Task: estimate the r2SCAN + SOC result for trigonal Sr3Ga3SbSi2O14 (P321, No. 150).
Answer: r2SCAN band gap with spin-orbit coupling 4.38 eV

Q: What does r2SCAN give for BaY2Ni4Ga2 (C2/m)?
A: The average volume per atom is 19 A^3/atom.

Q: What does r2SCAN give for orthorhombic CaZn5Al2 (Immm, No. 71)?
A: The ε2^inter(3 eV) is 18 and the ε2^inter(5 eV) is 4.1.

Task: estimate the r2SCAN result for monoclinic Cu3SnBr2F6 (C2/m, No. 12).
Answer: volume magnetization μ0M 0.052 T and P(EF) -100 %

Task: estimate the r2SCAN+rVV10 result for triclinic C17H12ClNO (P-1, No. 2).
Answer: C24 -0.3 GPa, C25 0.7 GPa, C26 3.1 GPa, C34 -0.7 GPa, C35 -1.0 GPa and C36 0.1 GPa

Task: estimate the r2SCAN+U result for Mg14CoAlO16 (Pmmm).
Answer: K/G 1.33, speed of longitudinal sound waves 9.40 km/s, transverse sound velocity 5.76 km/s, average sound speed v_avg 6.36 km/s, θD 902 K and minimum lattice thermal conductivity 2.6 W/m·K

Task: estimate the r2SCAN result for orthorhombic Ta3GaSi (Cmmm, No. 65).
Answer: free-carrier plasma energy without interband screening 3.22 eV, minimum unscreened plasma energy over polarizations 3.03 eV, lowest bulk plasmon energy 20.54 eV, solar absorptance at zero transmittance 44 %, T_vis of a 10 nm film 23 % and bandwidth of hyperbolic dispersion 0.00 eV

Q: What does r2SCAN give for orthorhombic La3CoAg (Pnma, No. 62)?
A: The average volume per atom is 28 A^3/atom.